r2SCAN+U predicts that Li2VO3 (C2/c) has a computed energy band gap of 1.65 eV.

DFT-r2SCAN gives NaPd3B2 (P6/mmm) a total magnetic moment per atom of 0.00 μB/atom.

DFT-r2SCAN gives Rb2Sn2O3 (Pmmn) a total magnetic moment per atom of 0.00 μB/atom.

Boltzmann equation in r2SCAN+U predicts that Mg3VO4 (I4/mmm) (temperature: 300) (remark: without scattering by spins) has an average lattice thermal conductivity at 300 K (r2SCAN+U) of 40.4 W/(m·K), a lattice thermal conductivity along the least conductive direction at 300 K (BTE, r2SCAN+U) of 37.69 W/(m·K) and a ratio of κ_ph along the most conductive direction to that along the least conductive (300 K, Boltzmann equation, r²SCAN+U) of 1.11.

r2SCAN+rVV10 predicts that CdZnTe2 (P-4m2) has a total magnetic moment per atom of 0.00 μB/atom.

DFT-r2SCAN gives CsKI2 (P4/mmm) a computed energy band gap of 4.32 eV.

DFT-r2SCAN predicts that Hf7C5Cl4 (P-3m1) has a median-to-maximum ratio of the plasma frequencies along the three principal axes of 1, a flat-surface solar absorptance of 56 %, a visible light transmission (VLT) at 200 nm film thickness of 3 %, a localised surface plasmon Q factor (−ε_1/ε_2) for 555 nm light of 0.00, a power reflection coefficient at 555 nm of 19 % and an absolute reflectance anisotropy between polarizations at 555 nm of 2 points.

DFT-HSE06 gives Ba3Sr3Ag4Te14 (P63/m) a computed smallest direct band-gap energy E_g,dir of 1.35 eV.

DFT-r2SCAN predicts that Sc5HfTi2N8 (P2/m) has an enthalpy of formation of -2.12 eV atom⁻¹.

r2SCAN+U gives VB2O5 (C2) an enthalpy of formation of -2.50 eV atom⁻¹.

r2SCAN+rVV10 gives chalcopyrite CuAlSe2 a B_0 of 75 GPa. Experimentally, it has a bulk modulus of 84 GPa (chalcopyrite).

DFT-r2SCAN gives LaTa2O5N (P21) a total magnetic moment per atom of 0.00 μB/atom.